a-InGaZnO$_{4}$ (cooling rate 3 K/ps), Ga atom (bonded to 4 O at 1.80 to 1.94 Å), quenched, defect-free, sample ID 2 / r²SCAN (remark: such values missed their lab check; a learned potential made the glass) / quadrupole coupling C_Q of ⁷¹Ga: 18.7 MHz / field-gradient asymmetry η: 0.45